a dielectric-dependent hybrid + spin-orbit coupling predicts that a PbHfO3/LaScO3 heterostructure on a (001) PbHfO3 substrate has a hole barrier from the first layer into the second of 0.811 eV, a calculated first layer's gap of 3.48 eV and a calculated second layer's gap of 6.09 eV.
a dielectric-dependent hybrid + spin-orbit coupling gives a β-(Al0.375Ga0.625)2O3/β-AlIn0.25Ga0.75O3 heterostructure on a (−201) β-Ga2O3 substrate (remark: this method failed a lab check: barrier for holes) a hole barrier from the first layer into the second of -0.0589 eV.